The point defect Cl_S in K2Cd2STe2 in No. 12 (1 in every 4 substituted) was studied in PBEsol, where its substitution energy E_sub equals -0.02 eV.
The point defect Ge_Sn (8-fold site) in In5Ga2Sn4 in No. 12 (1 in every 12 substituted) was studied in r2SCAN, where its substitution energy E_sub equals 0.30 eV.
Within HSE06, the point defect Ga_Pt (next to 8 Ni and 4 Pt) in Co2Pt5Ni5 in No. 12 (1 in every 15 substituted) (remark: doubtful: the cells may be in different spin or electronic states, so their differences needn't come from the stated change) is found to have a substitution energy E_sub of -1.80 eV.
Within r2SCAN, the point defect Co_Fe in Hf2Fe2Zn in No. 127 (1 in every 12 substituted) (remark: doubtful: it includes the strain energy of another functional's geometry) is found to have a substitution energy E_sub of -0.45 eV.
The point defect Pd_Cu in MgHfCu4 in No. 216 (1 in every 16 substituted) was studied in HSE06 (remark: doubtful: it includes the strain energy of another functional's geometry), where its substitution energy E_sub equals -1.02 eV.
Within PBEsol, the point defect Ni_Co in Ta2CoSi2 in No. 12 (1 in every 6 substituted) is found to have a substitution energy E_sub of -0.01 eV.
The point defect Fe_Cu in UCu4Al8 in No. 139 (1 in every 8 substituted) was studied in TM (remark: doubtful: it includes the strain energy of another functional's geometry), where its substitution energy E_sub equals -0.56 eV.
The point defect Mn_Co in SrCo2C2 in No. 139 (1 in every 10 substituted) was studied in PET-OMat-S (machine-learned potential), where its substitution energy E_sub equals -0.41 eV.
The point defect In_Si in monoclinic Cu2SiS3 in No. 9 (1 in every 6 substituted) was studied in PET-OMat-S (machine-learned potential), where its substitution energy E_sub equals 0.09 eV.
The point defect W_Ti in Ti4TaN4 in No. 87 (1 in every 16 substituted) was studied in r2SCAN+D3(BJ)-ATM, where its substitution energy E_sub equals 2.90 eV.
The point defect W_Bi (3-fold site) in laitakarite (Bi4Se3) in No. 166 (1 in every 16 substituted) was studied in r2SCAN+rVV10, where its substitution energy E_sub equals 4.06 eV.
Within HSE06, Ti substituting for Ta in TaAl2 in Pnma (1 in 8) is found to have a substitution energy E_sub of -0.49 eV.
The point defect Mg_Cu in KCuH2 in No. 122 (1 in every 8 substituted) was studied in LDA (remark: doubtful), where its substitution energy E_sub equals 1.32 eV.
Within LDA, the point defect Cu_Ag in SrAg2Al3 in No. 191 (1 in every 12 substituted) (remark: doubtful: it includes the strain energy of another functional's geometry) is found to have a substitution energy E_sub of 0.19 eV.
Within r2SCAN, the point defect Zn_Ir in A15 Nb3Ir (1 in every 8 substituted) is found to have a substitution energy E_sub of 1.91 eV.
Within mBEEF, H substituting for O (site 3 of 4) in NbVO5 in Pnma (1 in 20) (remark: doubtful: it includes the strain energy of another functional's geometry) is found to have a substitution energy E_sub of 4.17 eV.
The point defect Cl_F (3-fold site) in Rb3LuF6 in No. 12 (1 in every 18 substituted) was studied in SevenNet-l3i5 (machine-learned potential), where its substitution energy E_sub equals 2.06 eV.
The point defect Mg_In in Sr2Au4InSn3 in No. 115 (1 in every 4 substituted) was studied in HSE06, where its substitution energy E_sub equals -0.44 eV.
Within HSE06, the point defect Ru_Zr (12-fold site) in Zr5Te4 in No. 87 (1 in every 15 substituted) is found to have a substitution energy E_sub of 1.00 eV.
The point defect S_P in ZnGePAs in No. 9 (1 in every 8 substituted) was studied in HSE06 (remark: doubtful: it includes the strain energy of another functional's geometry), where its substitution energy E_sub equals 0.79 eV.
Within r2SCAN, the point defect Sc_Ti (site 2 of 2) in Ti4SnC2P in No. 187 (1 in every 16 substituted) is found to have a substitution energy E_sub of 0.20 eV.
Within BEEF-vdW, the point defect Hf_Zr in Zr4PtGa in No. 97 (1 in every 16 substituted) is found to have a substitution energy E_sub of 0.08 eV.
Within MACE-MPA-0 (machine-learned potential), the point defect Cd_Ga (site 2 of 5) in Y2PdGa7 in No. 115 (1 in every 28 substituted) is found to have a substitution energy E_sub of 0.16 eV.
Mg substituting for Ta (site 1 of 2) in 4Hb-TaS2 in P63/mmc (1 in 12) was studied in rVV10, where its substitution energy E_sub equals 0.45 eV.
Within HSE06, the point defect Ge_Si (site 1 of 2) in Ba2NiSi3 in No. 189 (1 in every 18 substituted) is found to have a substitution energy E_sub of -0.11 eV.
The point defect Se_N in Ga4NP2As in No. 6 (1 in every 4 substituted) was studied in mBEEF (remark: doubtful: it includes the strain energy of another functional's geometry), where its substitution energy E_sub equals -0.70 eV.
The point defect Cl_I (site 3 of 6) in ReI3 in No. 11 (1 in every 18 substituted) was studied in rVV10, where its substitution energy E_sub equals -0.64 eV.
Within r2SCAN, the point defect P_V (site 2 of 3) in Ba5V5O14 in No. 164 (1 in every 5 substituted) is found to have a substitution energy E_sub of 2.88 eV.
The point defect Ta_Ti in B11 TiAg (1 in every 16 substituted) was studied in AM05 (remark: doubtful: it includes the strain energy of another functional's geometry), where its substitution energy E_sub equals 0.51 eV.
Within PET-MAD-S 1.6 (machine-learned potential), Sn substituting for Sb in FrPbSb in C2/m (1 in 12) is found to have a substitution energy E_sub of 0.71 eV.
Within vdW-DF3-opt2, the point defect Pb_Bi (9-fold site) in Ba10Bi4O3 in No. 139 (1 in every 8 substituted) (remark: doubtful: it includes the strain energy of another functional's geometry) is found to have a substitution energy E_sub of 0.79 eV.
Within HSE06, the point defect Se_Sb in Al6PAs4Sb in No. 6 (1 in every 4 substituted) (remark: doubtful: it includes the strain energy of another functional's geometry) is found to have a substitution energy E_sub of -0.39 eV.